Calculated properties

Within DFT-r2SCAN, HfO2:Al (Pca2₁, 6.25% cation-site substitution, 1.56% of O sites vacant for charge balance) ((001) layer biaxially strained by 0%, one Hf30Al2O63 quasirandom cell, no configurational averaging) (remark: not checked against measurements) is found to have a lattice parameter a of 5.244 Å, a b lattice parameter of 5.010 Å and a c-axis length of 5.047 Å.